Simulation summary

Formula; Case; Theory; Remark; log10(equilibrium coverage) of the molecularly adsorbed species at 250 °C, as a fraction of sites and with reactions neglected
amorphous SiO₂ with a methylated surface, used as a model of SiOCH, having 2.8 Si-CH₃ and 1.4 OH per square nanometer; tetraisopropoxohafnium adsorbed, A = 1.45 nm², P = 10 Pa; transition-state theory on ωB97M-V//r2SCAN+rVV10; "not checked against measurements; one patch of a glass that a learned potential made; the slab may have a lower form"; -4.1